Calculated properties

Calculations on the reaction Hf(NMe2)4 → HfC8H24N4(H)* (in which the surface's O-H bond parts, with what it took from the surface in brackets; Hf(NMe2)4 = tetrakis(dimethylamido)hafnium) at a full inhibitor layer of p-toluidine (bound by toluidine + OH* → C7H8N* + H2O; 4.2 per nm²) on amorphous HfO2 with 6.7 OH per 100 Å² of surface (A = 1.19 nm² per cell) with r2SCAN+rVV10 (remark: one patch of a glass that a learned potential made) yield a q_Bader of the reacting O atom at the transition state of -1.27 e, a q_Bader of the reacting H atom at the transition state of 0.55 e and a q_Bader of the reacting N atom at the transition state of -1.18 e.